Simulation summary

Crystal & System & Theory & Remark & net Bader charge on the S atom in the second atomic layer [e] & S Bader charge (4th atomic layer) [e] & Bader atomic charge of S in layer 6 [e] \\
\hline
clean InN(0001)-2×2 with In adatoms & neutral S atom on N's site, 1.30 nm² cell & r2SCAN+rVV10 & the polar slab has an unscreened field & -1.10 & -1.08 & -1.06 \\